Calculated properties

r²SCAN gives neutral Va_Sb (site 2 of 3) in trigonal AsB6P2Sb3 (No. 156) (48-atom cell) a mean outward displacement of first-shell atoms from the defect site of 0.268 Å and a maximum displacement of a host atom from its unrelaxed position of 0.294 Å.
r²SCAN gives neutral Va_In in trigonal In3La3Pt2Rh (No. 157) (27-atom cell) a mean outward displacement of first-shell atoms from the defect site of 0.024 Å and a maximum displacement of a host atom from its unrelaxed position of 0.207 Å.